PET-MAD-S 1.6 (machine-learned potential) predicts that a neutral Sc vacancy in ScAg2Al (Fm-3m) (32-atom cell, from the pure elements) has a formation energy of 1.5 eV.
PBE+D3(BJ) gives a freestanding sheet of WMoSe3Te (P2/m) (1L) (remark: doubtful) an ionization energy of 4.8 eV.
DFT-HSE06 predicts that a (11-20)-cut slab of Bi (thickness of about 12 Å, with substitution of the outermost Bi by In) (remark: doubtful: this k-mesh is coarse for a metal) has a work function of 3.8 eV.
DFT-PBE predicts that BaNi2Bi2O8 (R-3) has a density of states within about 0.4 eV of the Fermi level of 0.399 states/eV per atom, a spin polarisation near the Fermi level of 44.43 % and a largest spin moment on one atom of 0.644 μB.
DFT-PBEsol predicts that a cadmium-for-lithium substitution (CdLi) in Li2FeCoO4 (R-3m) (1 out of 8) has a lattice constant a of 2.836 Å, a lattice constant c of 28.62 Å, a mean distance from the doped site to its 6 nearest neighbours of 2.210 Å and a change in volume per atom of 4.984 %.
DFT-PBEsol gives the neutral platinum self-interstitial (Pt_i) in Pt10Tl2AsP (Pmmm) (28 atoms/cell) a density of states within about 0.4 eV of the Fermi level of 0.363 states/eV per atom.
DFT-PBEsol gives a neutral Si-on-Ge antisite in Ge3Si3N8 (R3) (28-atom cell, from the pure elements) a formation energy of -2.4 eV.
Measurements on bulk VO2 (monoclinic) find a band gap of 0.6 eV (semiconducting phase, approximate value). PBE+U gives the (100) surface of rutile VO2 (P42/mnm) (9.2 Å film) a calculated band gap of 0.0 eV.